Computed values

According to DFT-PBEsol, the Si self-interstitial in Ni2Si in Pnma, orthorhombic (remark: the same calculation in r2SCAN missed its lab check on diffusion in compounds; its lowest form is Si on Ni's site plus Ni interstitial) has an activated-state energy for defect transport in the a direction, measured from the unreconstructed structure of 0.36 eV.